DFT results

Calculations on a Zn atom (neighbours O at 1.90, 1.97, 1.98 and 2.00 Å; nearest metal Zn at 2.68 Å) in amorphous indium gallium zinc oxide with an atomic ratio of In:Ga:Zn = 5:1:3 (defect-free, melt-quenched sample 6) with DFT-r2SCAN (remark: not checked against measurements; a learned potential made the glass) yield an initial-state Zn 1s binding-energy shift (relative to its element's mean in the defect-free film) of 0.03 eV.

Calculations on the first intermediate on the reaction path for Ge–Si cleavage by HF2⁻(aq) in SiGe modeled as the Ge(OH)F2-SiH3 cluster (3 further explicit waters, etchant at 1 mol/L, associative path; at this point: adduct) with B3LYP-D4/C-PCM yield a Ge-Si distance (bond to the leaving group) of 2.390 Å.

Calculations on an O atom (bonded to 2 In and 2 Zn; 2.67 Å from the defect) at an O vacancy (charge +2; the missing O was bonded to 2 In and 2 Zn; nearest metals Zn at 2.3 Å, In at 2.4 Å, In at 2.4 Å, Zn at 2.7 Å and In at 3.8 Å) in a-InZnO (In:Zn = 5:1) with DFT-r2SCAN (remark: such values missed their lab check; a learned potential made the glass; the sign means little, as η is near 1) yield a quadrupole coupling C_Q of ¹⁷O of 1.39 MHz and a field-gradient asymmetry η of 0.94.

Calculations on an O atom (bonded to 2 In and 2 Zn; 3.05 Å from the defect) at interstitial H (charge +1; as a hydroxyl; nearest metals Zn at 2.3 Å, In at 2.6 Å, In at 2.7 Å, In at 2.8 Å and In at 3.0 Å) in a-InZnO (In:Zn = 2:1) with DFT-r2SCAN (remark: such values missed their lab check; a learned potential made the glass) yield a quadrupole coupling C_Q of ¹⁷O of -3.20 MHz and a field-gradient asymmetry η of 0.50.

With DFT-r2SCAN, we obtain for a defect pair of a N atom occupying a Se lattice site and a missing Zn atom in zinc-blende ZnSe (charge -2, C3v symmetry, local vibrational mode: the 2nd highest of 2) an isotope shift of the harmonic wavenumber (¹⁵N in place of ¹⁴N at the defect's N) of -8.8 cm-1.

Calculations on Ta2NiSe7 in C2/m (at the r2SCAN equilibrium geometry, lattice constants ordered b < a < c) with r2SCAN + Boltzmann transport with a constant mean free path (remark: this method missed its lab check; without dispersion, so weakly bound layers or chains may lie too far apart; so anisotropic that a polycrystal's value can lie far from the mean) yield an ordinary weak-field Hall coefficient at 295 K (negative if electron-like) (averaged over directions) of 40.6 ×10⁻¹⁰ m³/C.

With r2SCAN+rVV10, we obtain for a gain peak (mostly the symmetric C-H stretch of CH3 bonded to O) in the infrared difference spectrum (after less before, reacting groups only, field normal to the surface, 20 cm-1 line width) of the step O-H* + SiMe3(OMe) → O-SiMe2(OMe)* + CH4 on hydroxylated α-cristobalite SiO2(101) (single silanols, 4.9 OH/nm²) (lateral cell size 1.6 nm²) (remark: not checked against measurements; the product may have lower forms) an infrared intensity gained (per cell, as that of one line of the same height) of 21 km/mol.

With DFT-r2SCAN, we obtain for a defect pair of a Nb atom occupying a Hf lattice site and a H interstitial in monoclinic hafnia (total magnetic moment 1 μB for q = -1 and 2 μB for q = -2, metastable configuration at q = -1) (remark: the pair isn't bound at some charges; such barriers missed their lab check, and real ones can be far lower) a classical capture barrier from the configuration-coordinate curves (electron capture at charge -1) of 0.02 eV and a Marcus capture barrier (electron capture at charge -1) of 0.02 eV.

With optB88-vdW//rev-vdW-DF2, we obtain for Ru(CH2CHCHCH2)(CO)3* → Ru(CH2CHCHCH)(CO)3* + H* on Ru(0001) already carrying 10.1 × 10¹⁴ O adatoms/cm² (simulation cell of 1.59 nm² in the surface plane) (remark: the same calculation in rev-vdW-DF2 missed its lab check on clean surfaces' barriers; a ligand is bound by another atom than usual) an activation barrier from the adsorbed reactant of 1.13 eV.

With DFT-PBEsol, we obtain for Sc-doped polar orthorhombic Hf0.75Zr0.25O2 (Pca2₁) with Sc on 12.5% of cation sites and charge-compensating vacancies on 3.12% of O sites (σ = 0, Hf21Zr7Sc4O62 SQS (one configuration), monodomain, direction 1 = longest axis, direction 3 = +P defined from the fluorite structure) (remark: not checked against measurements) a piezoelectric constant d31 of 2.9 pm/V, a piezoelectric constant d32 of -4.1 pm/V, a piezoelectric constant d15 of 1.4 pm/V and a piezoelectric constant d24 of 11.9 pm/V.

With LAK on r2SCAN geometries, we obtain for a Ga atom (bonded to 4 O; 3.58 Å from the defect) at an O vacancy (charge +2; the missing O was bonded to 4 Zn; nearest metals Zn at 2.4 Å, Zn at 2.8 Å, Zn at 3.0 Å, Zn at 3.1 Å and Ga at 3.6 Å) in amorphous indium gallium zinc oxide with an atomic ratio of In:Ga:Zn = 1:3:6 (remark: such values missed their lab check; a learned potential made the glass; includes a lasting rearrangement of the glass) a quadrupole coupling C_Q of ⁷¹Ga of 17.7 MHz.

Calculations on a defect pair of a P atom occupying a Se lattice site and a missing Se atom in 2H-tungsten diselenide (2H polytype, at the measured lattice, charge -1, C1 symmetry, local vibrational mode: the 3rd highest of 3) with DFT-HSE06 (remark: may lie within the host's longitudinal optical band) yield a harmonic wavenumber of 325 cm-1.